Compound; Space group; Functional; Energy relative to the P-421m order [meV/atom]
MgNb2O6; P42/mnm; MACE-MPA-0 (machine-learned potential); 1.481